crystal; symmetry; system; functional; remark; result
ZrTiBr8; P2, No. 3; -; HSE06+D3; -; calculated smallest direct gap 3.174 eV
HfZr2SSe5; Cm; -; DFT-LDA; -; directionally averaged hole effective mass (harmonic mean) 0.256 m_e
LuInS2; R3m, No. 160; -; N12; -; conduction-band effective mass 0.39 m_e
BaPt2Zn2; I4/mmm, No. 139; -; HSE12; -; V/N 21.2 A^3/atom
Rb3KCu4O4; Imm2, No. 44; -; MACE-MPA-0 (machine-learned potential); -; "aggregate shear-wave velocity VS 1.622 km/s; θD^el 188.6 K"
Pt5Cu; P-62m, No. 189; -; GGA-PBEsol; without LO-TO splitting; highest-frequency Γ mode without LO–TO splitting 190 cm⁻¹
InAl3P4; P-4m2, No. 115; -; GGA-PBEsol; -; V/N 21.6 A^3/atom
TiO2; Pna21; +2% uniaxial strain along [010]; GFN1-xTB (tight binding); -; "strain energy 0.898 meV/atom; applied uniaxial stress (σ > 0 for tension) 0.697 GPa"
Y3PdCu2; P4/mmm, No. 123; -; GGA-PBEsol; -; E_f -0.43 eV per atom
Ca3SeC3; P-6m2, No. 187; -; GGA-PBEsol; -; "single-crystal elastic constant C13 21.61 GPa; single-crystal elastic constant C33 132.0 GPa; single-crystal elastic constant C44 27.39 GPa; Voigt-Reuss-Hill Poisson ratio ν_VRH 0.290; isotropic aggregate VP 5.896 km/s; aggregate shear-wave velocity VS 3.204 km/s"
Sn2CGe; Fmm2; -; SevenNet-0 (machine-learned potential); -; V/N 27.0 A^3/atom
Ag2HgGeS2Te2; C2; -; GGA-PBEsol; -; E_f -0.14 eV per atom